First-principles data

Q: What does PBEsol give for the (10-10) face of L11 NiCu (6.4 Å thin film)?
A: The surface energy γ is 2.38 J/m².

Q: What does MACE-MPA-0 (machine-learned potential) give for nickel replacing cobalt (next to 4 Co) in Cr23C6-type Co₂₃B₆ (1 out of 23)?
A: The substitutional energy is 0.25 eV.

Q: What does PBEsol give for the (010) face of NiTi martensite (11.9 Å thin film)?
A: The surface energy γ is 2.39 J/m².

Task: estimate the LDA result for Li2LuCl5 (I4/m).
Answer: formation energy per atom -2.15 eV/atom

Task: estimate the PBE+D3 result for a sheet of indium monosulfide (#194) (1L).
Answer: electron affinity 4.70 eV

Task: estimate the PBE result for O4 Ti1 V1 (#113).
Answer: mean atomic volume 10.3 Å^3/atom

Task: estimate the PBE result for C1 Hf3 N2 (#164) (remark: without LO-TO splitting).
Answer: highest phonon wavenumber at q = 0 (without LO–TO splitting) 599 cm^-1

Task: estimate the MACE-MPA-0 (machine-learned potential) result for neutral antisite indium on the scandium sublattice in In1 N2 Sc1 (#123) (32-atom host supercell, chemical potentials taken from the elemental phases).
Answer: ΔEf 4.32 eV

Q: What does r2SCAN give for a neutral tungsten vacancy (site 1 of 2) in Mo1 Si8 W3 (#12) (calculated in a cell of 36 atoms)?
A: The average nearest-neighbor outward relaxation at the defect site is -0.048 angstrom and the largest host-atom relaxation distance is 0.079 angstrom.

Q: What does MS2 give for Hf1 N2 Zr1 (#123)?
A: The N(E) within ~0.4 eV of EF is 0.307 states/eV per atom and the excess enthalpy over a mechanical mixture of Fm-3m ZrN and Fm-3m HfN is 5.418 meV atom⁻¹.

Q: What does PBEsol give for a neutral Cu interstitial in GeSi2N4 (P21/m) (28-atom cell)?
A: The largest host-atom relaxation distance is 0.128 angstrom.

Q: What does PBE give for the (010) face of Ge1 Ni2 Si1 (#11) (8.5 Å thin film) (remark: doubtful: it includes the strain energy of another functional's geometry)?
A: The surface energy γ is 1.63 J/m².